First-principles data

crystal	symmetry	method	highest magnetic moment on any atom [Bohr magnetons]	net magnetization [T]	spin polarization ratio at the Fermi energy (absolute value) [%]	energy of the lowest non-ferromagnetic order relative to the ferromagnetic state [meV per magnetic atom]
antiperovskite Fe3InN	Pm-3m, cubic	DFT-r2SCAN	2.08	1.25	78	29